r²SCAN+U predicts that AgVO₅As (space group C2/c) (remark: has imaginary modes; without LO-TO splitting) has a top optical phonon of 884 cm-1.
r2SCAN gives Pr₂Tl intermetallic (space group Pmmn) (remark: without LO-TO splitting) a top optical phonon of 129 cm-1.
r²SCAN+rVV10 gives Ag(C₈H₆ON₄S)(PF₆) (space group Cm) (remark: has imaginary modes; without LO-TO splitting) a top optical phonon of 3244 cm-1.
r2SCAN gives holmium scandium sulfide (HoScS₃) (space group Pnma) (remark: without LO-TO splitting) a top optical phonon of 362 cm-1.
r²SCAN+rVV10 predicts that barium strontium calcium selenide (BaSrCa₂Se₄) (space group P2/m) (remark: without LO-TO splitting) has a top optical phonon of 219 cm-1.
r2SCAN predicts that vanadium selenide (V₅Se₄) (space group C2/m) (remark: without LO-TO splitting) has a top optical phonon of 311 cm-1.
r²SCAN+rVV10 predicts that La₄Te₃S₄ (space group C2/m) (remark: without LO-TO splitting) has a top optical phonon of 300 cm-1.
r2SCAN predicts that Ga3AlO6 (space group P-1) (remark: without LO-TO splitting) has a top optical phonon of 780 cm-1.
r2SCAN gives Mn₂Ca₂O₂SeS (space group Cm) (remark: without LO-TO splitting) a top optical phonon of 539 cm-1.
r2SCAN gives scandium cobalt silicide (Sc₃Co₂Si₃) (space group Cmcm) (remark: without LO-TO splitting) a top optical phonon of 410 cm-1.
r²SCAN+rVV10 gives SrLaAgSe2S (space group Cmcm) (remark: without LO-TO splitting) a top optical phonon of 249 cm-1.
r²SCAN+rVV10 gives bismuth scandium telluride (BiScTe₃) (space group R3m) (remark: without LO-TO splitting) a top optical phonon of 234 cm-1.